Computed values

clean Cu(111) surface, reaction Ru(EtCp)2 → Ru(EtCp)* + EtCp* (Ru(EtCp)2 = bis(ethylcyclopentadienyl)ruthenium) at a full inhibitor layer of 1-octanethiol (bound by OctSH → C8H17S* + ½ H2; 6.1 per nm²), 1.48 nm² supercell by rev-vdW-DF2//r²SCAN+rVV10 (remark: not checked against measurements; from a constrained structure, not a true saddle; the inhibitors move aside, over an unknown barrier) => saddle-point energy relative to the isolated reactants 12.51 eV, transition-state energy relative to the adsorbed state 12.95 eV, ΔETS, inhibited minus uninhibited surface, each at its best site 12.41 eV
amorphous SiO₂ with 4.1×10¹⁴ OH/cm², reaction O-[C4H12NSi]* + CoCp2 → O-Co(C5H5)* + [C4H12NSi]C5H5 (CoCp2 = bis(cyclopentadienyl)cobalt) at a full inhibitor layer of bis(dimethylamino)dimethylsilane (bound by SiMe2(NMe2)2 + H* → SiC4H12N* + C2H7N; 2.1 per nm²), less one molecule per cell,, 1.45 nm² supercell by HSE06-D3(BJ)//r²SCAN+rVV10 (remark: not checked against measurements; from a constrained structure, not a true saddle; one patch of a glass that a learned potential made; the reference layer relaxed to a lower form; the slab has a lower form) => saddle-point energy relative to the isolated reactants 2.82 eV, transition-state energy relative to the adsorbed state 3.58 eV
bare W(110), reaction MoOCl4 → MoOCl3* + Cl* at a full inhibitor layer of acetic acid (bound by AcOH → C2H3O2* + ½ H2; 7.4 per nm²), less one molecule per cell,, 1.48 nm² cell by rev-vdW-DF2//r²SCAN+rVV10 (remark: not checked against measurements; the inhibitors move aside, over an unknown barrier; the top may be a constrained point on the way into the layer) => saddle-point energy relative to the isolated reactants -0.47 eV
amorphous HfO₂ with 6.7×10¹⁴ OH/cm², reaction [C5H7O2]* + HfCp2Cl2 → Cl* + [C5H7O2]Hf(C5H5)2Cl* (HfCp2Cl2 = dichlorobis(cyclopentadienyl)hafnium) at a full inhibitor layer of acetylacetone (enol) (bound by Hacac + OH* → C5H7O2* + H2O; 3.3 per nm²), 1.19 nm² supercell by ωB97M-V//r²SCAN+rVV10 (remark: not checked against measurements; from a constrained structure, not a true saddle; one patch of a glass that a learned potential made) => saddle-point energy relative to the isolated reactants 1.28 eV, transition-state energy relative to the adsorbed state 2.09 eV
amorphous Si3N4 with 4.3 NH2 and 4.3 NH per nm², reaction [C2H3O2]* + Mo(NtBu)2(NMe2)2 → NMe2* + [C2H3O2]Mo(NtBu)2(NMe2) (Mo(NtBu)2(NMe2)2 = bis(tert-butylimido)bis(dimethylamido)molybdenum) at a full inhibitor layer of acetic acid (bound by AcOH + NH2* → C2H3O2* + NH3; 4.3 per nm²), less one molecule per cell,, 1.16 nm² cell by optB88-vdW//r²SCAN+rVV10 (remark: not checked against measurements; an unconfirmed saddle; its edge-sharing tetrahedra may be unusually reactive; one patch of a glass that a learned potential made; the slab has a lower form) => saddle-point energy relative to the isolated reactants 1.05 eV, transition-state energy relative to the adsorbed state 2.31 eV
bare TiN(100), reaction Ru(PhEt)(Et-chd) → Ru(PhEt)* + Et-chd* (Ru(PhEt)(Et-chd) = (1-ethyl-1,4-cyclohexadiene)(ethylbenzene)ruthenium), 1.16 nm² cell by r²SCAN+rVV10 (remark: this method missed its lab check on barriers; a lower path may exist; crowded by its periodic images; other bonds change too; the saddle may be that of another motion) => saddle-point energy relative to the isolated reactants 0.11 eV
Cu2O(100) with 5.6 bridging OH per nm² (a model of copper's native oxide), reaction Ru(tmm)(CO)3 → Ru(tmm)(CO)2* + CO (Ru(tmm)(CO)3 = tricarbonyl(trimethylenemethane)ruthenium) at a full inhibitor layer of acetylacetone (enol) (bound by Hacac + OH* → C5H7O2* + H2O; 2.8 per nm²), 1.43 nm² cell by rev-vdW-DF2//r²SCAN+rVV10 (remark: not checked against measurements; a higher saddle may lie on the way; from a constrained structure, not a true saddle; the constraint may raise the top) => saddle-point energy relative to the isolated reactants 2.97 eV, transition-state energy relative to the adsorbed state 3.32 eV, ΔETS, inhibited minus uninhibited surface, each at its best site 2.05 eV
clean Ru(0001) surface, reaction RuO4 → RuO3* + O* at a full inhibitor layer of (dimethylamino)trimethylsilane (bound by SiMe3(NMe2) → SiC5H14N* + ½ H2; 1.9 per nm²), 1.57 nm² supercell by r²SCAN+rVV10 (remark: not checked against measurements; from a constrained structure, not a true saddle; the inhibitors move aside, over an unknown barrier) => saddle-point energy relative to the isolated reactants -4.56 eV, ΔETS, inhibited minus uninhibited surface, each at its best site 0.70 eV
amorphous Al₂O₃ with 7.2×10¹⁴ OH/cm², reaction O-H* + AlMe2(OiPr) → O-AlMe2* + iPrOH (AlMe2(OiPr) = isopropoxodimethylaluminium) at a full inhibitor layer of acetylacetone (enol) (bound by Hacac + OH* → C5H7O2* + H2O; 3.6 per nm²), less one molecule per cell,, 1.11 nm² supercell by optB88-vdW//r²SCAN+rVV10 (remark: not checked against measurements; from a constrained structure, not a true saddle; one patch of a glass that a learned potential made; the slab has a lower form) => saddle-point energy relative to the isolated reactants -0.98 eV, transition-state energy relative to the adsorbed state 0.46 eV, ΔETS, inhibited minus uninhibited surface, each at its best site 1.43 eV
pristine C54-TiSi₂(001), reaction Hf(NMe2)4 → C8H23HfN4* + H* (by C-H scission; Hf(NMe2)4 = tetrakis(dimethylamido)hafnium) at a full inhibitor layer of 3-hexyne (bound by hexyne → C6H9* + H*; 2.6 per nm²), 1.57 nm² supercell by optB88-vdW//r²SCAN+rVV10 (remark: not checked against measurements; the slab has a lower form) => saddle-point energy relative to the isolated reactants 0.79 eV, transition-state energy relative to the adsorbed state 1.63 eV, ΔETS, inhibited minus uninhibited surface, each at its best site 3.10 eV
bare Mo(110), reaction MoCp2H2 → C10H11Mo* + H* (by C-H scission; MoCp2H2 = bis(cyclopentadienyl)dihydridomolybdenum) at a full inhibitor layer of acetylacetone (enol) (bound by Hacac → C5H7O2* + ½ H2; 3.3 per nm²), 1.54 nm² cell by optB88-vdW//r²SCAN+rVV10 (remark: not checked against measurements; a higher saddle may lie on the way) => saddle-point energy relative to the isolated reactants 3.16 eV, transition-state energy relative to the adsorbed state 3.90 eV, ΔETS, inhibited minus uninhibited surface, each at its best site 5.72 eV
silicon-rich hydrogenated amorphous silicon nitride (SiN:H) with 13% H (modelled as Si52N56H16), reaction Si-H + H2O → Si-OH + H2 of one molecule with one Si-H bond, mean over 3 typical bonds by r²SCAN on r²SCAN+rVV10 geometries (remark: barely checked against measurements; the glass is a bond-switching model; probably about 0.2 eV too low, to judge by coupled cluster on molecules) => TS energy (relative to the isolated molecule and bare glass) 1.58 eV, barrier height from the molecule's lowest-energy configuration adjacent to the bond 1.84 eV
P-doped amorphous SiO2 (PSG) with eight Si atoms for every P atom (simulation cell Si₃₂P₄O₇₄), reaction P-O + HF → P-F + H-O of one molecule with one P-O bond, one bond chosen for product stability, 1.59 Å long, coordination 4 O at the attacked P and 2 P at the leaving O, angle at that O 132° by r²SCAN+rVV10 (remark: barely checked against measurements; the glass is a bond-switching model; other bonds change too; probably about 0.2 eV too low, to judge by coupled cluster on molecules; the highest of 2 saddles; the H passes by way of another atom; a higher saddle may lie on the way) => TS energy (relative to the isolated molecule and bare glass) 0.84 eV, barrier height from the molecule's lowest-energy configuration adjacent to the bond 1.59 eV
clean silicon (001) surface with a 2×1 reconstruction, reaction AsH3(g) → AsH2* + H* (dissociative adsorption; AsH2 goes to the Si atom and H to the Sb atom) at the two atoms of one dimer (bare Si and bare Sb), 2.36 nm² surface cell by r²SCAN+rVV10 (remark: this method missed its lab check on barriers; a barrierless path may exist; a lower path may exist) => energy of the transition state above the separated reactants 0.28 eV, activation energy for the back reaction 1.02 eV
hydroxylated monoclinic ZrO₂ (-111) surface with a bridging OH density of 4.5 nm⁻², reaction Ru(tmm)(CO)3 → Ru(tmm)(CO)2* + CO (Ru(tmm)(CO)3 = tricarbonyl(trimethylenemethane)ruthenium) at a full inhibitor layer of butanethiol (bound by BuSH + OH* → C4H9S* + H2O; 3.0 per nm²), 1.33 nm² supercell by optB88-vdW//r²SCAN+rVV10 (remark: not checked against measurements; an unconfirmed saddle) => saddle-point energy relative to the isolated reactants 0.88 eV, transition-state energy relative to the adsorbed state 1.83 eV, ΔETS, inhibited minus uninhibited surface, each at its best site 0.25 eV
4H-SiC(0001), with one OH on each top Si atom, reaction O-H* + RuO4 → O-RuO3(OH)*, 0.98 nm² cell by rev-vdW-DF2//r²SCAN+rVV10 (remark: r2SCAN+rVV10 missed its lab check on barriers; a higher saddle may lie on the way; on the hexagonally stacked one of this polytype's two terraces; the path was followed in a higher electronic state) => saddle-point energy relative to the isolated reactants 1.14 eV